Computed values

HfZrPt2AlBi (I-4, #82), -2% uniaxial strain along [001] by mBJ => computed band gap 0.92 eV
ScTiHf2Pd12 (I4/mmm), -0.5% uniaxial strain along [100] by HSE06 => computed band gap 0.00 eV
HfSn2GeO8 (Cmmm) by PBEsol => transverse speed of sound in a polycrystal 3.689 km/s, elastic Debye temperature 542.2 K
Mo<sub>2</sub>PtSe<sub>2</sub>Te<sub>4</sub> (P-6m2), (0001) plane strained biaxially by +2%, remaining dimensions unchanged by r2SCAN+rVV10 => mean distance to the nearest neighbour 2.679 Å, shortest distance from Te to its first shell of neighbours 2.742 Å, longest distance from Te to its first shell of neighbours 2.742 Å